When a free-standing (100) film of 6 cation layers cut from cubic (Fm-3m) HfO2 (with 1 H2O taken up on each face per 25 Å² cell) is calculated with PBEsol on r2SCAN+rVV10 geometries (remark: not checked against measurements; the film left that phase as it relaxed, and what it became depends on the search), the slab energy in excess of the bulk crystal and free H2O at 0 K, divided by the total area of both surfaces is -0.117 J/m2 and the total energy referenced to the bulk monoclinic (P21/c) crystal and isolated H2O molecules at T = 0 K is 172.5 meV per cation.

When the band of the Si-O stretch of OH bonded to Si (mixed with the bend of OH bonded to Si; motion of the slab's own bonds; 7 modes per cell) at the reacting site after the step O-MoOCl3* + NH3 → O-MoOCl2(NH2)* + HCl (earlier: MoOCl4 binds at O-H and loses Cl as HCl) on OH-terminated α-cristobalite SiO2(101) with 4.9 single Si-OH groups per nm² (computational cell 1.6 nm² in area) is calculated with r2SCAN+rVV10 (remark: the product may have lower forms), the d_avg of the bonds involved in the stretching mode is 1.630 Å, the Cartesian spring constant between the bonded atoms along the internuclear axis is 26.0 eV/Å² and the share of the assigned vibration in the band is 62 %.